The band of the Si-H stretch of SiH bonded to three Si (2 modes per cell) at the reacting site before the step SiH2Cl2(g) → SiH2Cl* + Cl* (at two bonded surface atoms (bare Si and bare Si)) on Si(110) slab with H atoms on the remaining surface sites (1.3 nm² surface cell) was studied in DFT (PBEsol), where its harmonic wavenumber (intensity-weighted mean) equals 2082 cm-1. The band of the antisymmetric C-H stretch of CH3 bonded to C (the higher in wavenumber of 2 such; one mode per cell) at the reacting site after the step Hf(NEtMe)4 → Hf(NEtMe)3* + NEtMe* on bare α-quartz SiO2(0001), closed by siloxane bridges (1.4 nm² cell) was studied in r2SCAN+rVV10 (remark: such values missed their lab check in r2SCAN+rVV10; the product may have lower forms), where its harmonic wavenumber equals 3134 cm-1, its anharmonic wavenumber (Morse estimate) equals 3006 cm-1 and its harmonic wavenumber with D in place of H equals 2321 cm-1.